HSE06 on r2SCAN geometries gives an In atom (neighbours O at 2.08, 2.14, 2.15 and 2.18 Å; H at 1.87 Å; nearest metal In at 3.10 Å; 1.87 Å from the defect) at an O vacancy holding two H (charge 0; as two H on metals; the missing O was bonded to 2 In and 2 Zn; nearest metals In at 2.1 Å, Zn at 2.2 Å, Zn at 2.4 Å, In at 2.8 Å and Zn at 3.0 Å) in amorphous In-Zn-O with In:Zn = 1:2 (remark: such values missed their lab check, which had only other elements; a learned potential made the glass; includes a lasting rearrangement of the glass) an indium-115 quadrupolar coupling C_Q of 277 MHz and a η_Q of 0.21.

LAK on r2SCAN geometries gives an In atom (bonded to 5 O; to 6 O without the defect; 2.47 Å from the defect) at an O vacancy holding two H (charge +2; as one H on metal and a hydroxyl; the missing O was bonded to 4 In; nearest metals In at 2.2 Å, In at 2.2 Å, In at 2.2 Å, In at 2.7 Å and In at 3.8 Å) in amorphous In-Ga oxide (In:Ga = 3:1) (remark: such values missed their lab check, which had only other elements; a learned potential made the glass) an indium-115 quadrupolar coupling C_Q of -211 MHz.

LAK on r2SCAN geometries predicts that an In atom (bonded to 6 O at 2.09 to 2.36 Å) in amorphous In-Zn-O with In:Zn = 2:1 (pristine structure from quench run 5) (remark: such values missed their lab check, which had only other elements; a learned potential made the glass) has an indium-115 quadrupolar coupling C_Q of 200 MHz.

r2SCAN with semicore states gives an In atom (bonded to 4 O at 2.03 to 2.18 Å) in amorphous multicomponent oxide with In, Ga and Zn cations in a mole ratio of 2:1:2 (pristine structure from quench run 6) (remark: such values missed their lab check, which had only other elements; a learned potential made the glass) an indium-115 quadrupolar coupling C_Q of 252 MHz.

r2SCAN meta-GGA predicts that an In atom (bonded to 6 O; 3.74 Å from the defect) at an O vacancy with one H 2.6 Å away (charge -1; as H on metal; the missing O was bonded to 3 In and 1 Zn; the metals nearest to the vacant site are In at 1.8 Å, Zn at 2.3 Å, In at 2.3 Å, In at 2.6 Å and Zn at 2.8 Å) in amorphous multicomponent oxide with In, Ga and Zn cations in a mole ratio of 2:1:3 (remark: such values missed their lab check, which had only other elements; a learned potential made the glass; it may ionize in a larger cell; metals trap two of the electrons, and in HSE06 such forms are almost never as stable as charge +1) has an indium-115 quadrupolar coupling C_Q of -207 MHz and a η_Q of 0.49.

r2SCAN with semicore states gives an In atom (bonded to 6 O at 2.04 to 2.53 Å) in amorphous In2O3 (a-In2O3) (pristine structure from quench run 6) (remark: such values missed their lab check, which had only other elements; a learned potential made the glass; the sign means little, as η is near 1) an indium-115 quadrupolar coupling C_Q of 221 MHz.

r2SCAN meta-GGA gives an In atom (bonded to 5 O; 3.31 Å from the defect) at an O vacancy holding two H (charge 0; as two H on metals; the missing O was bonded to 1 In and 2 Zn; nearest metals Zn at 1.9 Å, In at 2.1 Å, Zn at 2.1 Å, Zn at 2.8 Å and Zn at 3.0 Å) in amorphous multicomponent oxide with In, Ga and Zn cations in a mole ratio of 5:1:6 (remark: such values missed their lab check, which had only other elements; a learned potential made the glass; includes a lasting rearrangement of the glass) an indium-115 quadrupolar coupling C_Q of 102 MHz and a η_Q of 0.82.

r2SCAN meta-GGA gives an In atom (bonded to 5 O; 3.58 Å from the defect) at an O vacancy holding one H (charge -1; as H on metal; the missing O was bonded to 3 In and 1 Zn; nearest metals In at 1.7 Å, Zn at 1.7 Å, In at 2.1 Å, In at 2.5 Å and Ga at 3.6 Å) in amorphous InGaZnO4 (a-InGaZnO4) (remark: such values missed their lab check, which had only other elements; a learned potential made the glass; it may ionize in a larger cell; metals trap two of the electrons, and in HSE06 such forms are almost never as stable as charge +1) an indium-115 quadrupolar coupling C_Q of 221 MHz and a η_Q of 0.47.

LAK on r2SCAN geometries gives an In atom (bonded to 6 O; to 5 O without the defect; 2.61 Å from the defect) at interstitial H (charge -1; as a hydroxyl; nearest metals In at 2.4 Å, In at 2.5 Å, In at 2.5 Å, In at 2.6 Å and Ga at 3.0 Å) in amorphous In-Ga-O with In:Ga = 2:1 (remark: such values missed their lab check, which had only other elements; a learned potential made the glass; metals trap two of the electrons, and in HSE06 such forms are almost never as stable as charge +1; includes a lasting rearrangement of the glass) an indium-115 quadrupolar coupling C_Q of -215 MHz.

HSE06 on r2SCAN geometries gives an In atom (bonded to 6 O; to 5 O without the defect; 2.71 Å from the defect) at interstitial H (charge -1; as a hydroxyl; nearest metals In at 2.5 Å, In at 2.6 Å, In at 2.7 Å, In at 2.7 Å and In at 3.0 Å) in amorphous multicomponent oxide with In, Ga and Zn cations in a mole ratio of 10:1:1 (remark: such values missed their lab check, which had only other elements; a learned potential made the glass; it may ionize in a larger cell; metals trap two of the electrons, and in HSE06 such forms are almost never as stable as charge +1; includes a lasting rearrangement of the glass) an indium-115 quadrupolar coupling C_Q of 179 MHz.

r2SCAN meta-GGA gives an In atom (bonded to 5 O and 1 H; to 6 O without the defect; 2.29 Å from the defect) at interstitial H (charge -1; as H on metal; nearest metals In at 1.8 Å, In at 2.3 Å, In at 2.7 Å, In at 3.0 Å and Ga at 3.2 Å) in amorphous multicomponent oxide with In, Ga and Zn cations in a mole ratio of 3:1:1 (remark: such values missed their lab check, which had only other elements; a learned potential made the glass; usually not the lowest form at this charge) an indium-115 quadrupolar coupling C_Q of 267 MHz and a η_Q of 0.82.

r2SCAN with semicore states gives an In atom (bonded to 5 O at 2.06 to 2.17 Å) in amorphous multicomponent oxide with In, Ga and Zn cations in a mole ratio of 3:2:1 (pristine structure from quench run 3) (remark: such values missed their lab check, which had only other elements; a learned potential made the glass) an indium-115 quadrupolar coupling C_Q of 175 MHz.

r2SCAN with semicore states predicts that an In atom (bonded to 5 O at 2.03 to 2.53 Å) in amorphous In-Ga-Zn oxide (In:Ga:Zn = 4:1:1) (defect-free, quenched sample 7) (remark: such values missed their lab check, which had only other elements; a learned potential made the glass) has an indium-115 quadrupolar coupling C_Q of 264 MHz.

r2SCAN with semicore states predicts that an In atom (bonded to 6 O at 2.03 to 2.55 Å) in amorphous In-Zn-O with In:Zn = 5:1 (pristine structure from quench run 3) (remark: such values missed their lab check, which had only other elements; a learned potential made the glass) has an indium-115 quadrupolar coupling C_Q of -253 MHz.

HSE06 on r2SCAN geometries predicts that an In atom (with a share of the trapped electrons; neighbours O at 2.19, 2.21, 2.26, 2.29 and 2.44 Å; nearest metal Ga at 2.58 Å; 2.74 Å from the defect) at interstitial H (charge -1; as a hydroxyl; nearest metals Ga at 2.4 Å, In at 2.7 Å, Ga at 2.8 Å, Ga at 3.1 Å and Ga at 3.2 Å) in amorphous In-Ga-O with In:Ga = 1:2 (remark: such values missed their lab check, which had only other elements; a learned potential made the glass; metals trap two of the electrons, and in HSE06 such forms are almost never as stable as charge +1; includes a lasting rearrangement of the glass) has an indium-115 quadrupolar coupling C_Q of -195 MHz and a η_Q of 0.76.

LAK on r2SCAN geometries predicts that an In atom (bonded to 5 O; 3.29 Å from the defect) at interstitial H (charge +1; as a hydroxyl; nearest metals Ga at 2.4 Å, In at 2.5 Å, In at 2.5 Å, Zn at 2.7 Å and Ga at 2.9 Å) in amorphous multicomponent oxide with In, Ga and Zn cations in a mole ratio of 1:3:2 (remark: such values missed their lab check, which had only other elements; a learned potential made the glass) has an indium-115 quadrupolar coupling C_Q of 255 MHz.

HSE06 on r2SCAN geometries gives an In atom (bonded to 6 O; 3.36 Å from the defect) at an O vacancy holding one H (charge -1; as H on metal; the missing O was bonded to 1 In, 1 Ga and 2 Zn; nearest metals Zn at 1.8 Å, Zn at 1.9 Å, Ga at 2.1 Å, In at 2.4 Å and In at 3.4 Å) in amorphous multicomponent oxide with In, Ga and Zn cations in a mole ratio of 2:3:1 (remark: such values missed their lab check, which had only other elements; a learned potential made the glass; metals trap two of the electrons, and in HSE06 such forms are almost never as stable as charge +1) an indium-115 quadrupolar coupling C_Q of 183 MHz.

LAK on r2SCAN geometries predicts that an In atom (bonded to 6 O at 2.12 to 2.34 Å) in amorphous multicomponent oxide with In, Ga and Zn cations in a mole ratio of 1:4:1 (pristine structure from quench run 6) (remark: such values missed their lab check, which had only other elements; a learned potential made the glass; the sign means little, as η is near 1) has an indium-115 quadrupolar coupling C_Q of -107 MHz.

r2SCAN meta-GGA predicts that an In atom (bonded to 5 O; 3.28 Å from the defect) at an O vacancy (charge +2; the missing O was bonded to 2 In and 2 Zn; nearest metals Zn at 2.1 Å, Zn at 2.2 Å, In at 2.3 Å, In at 2.8 Å and In at 3.3 Å) in amorphous In-Zn oxide (In:Zn = 1:1) (remark: such values missed their lab check, which had only other elements; a learned potential made the glass) has an indium-115 quadrupolar coupling C_Q of 311 MHz and a η_Q of 0.63.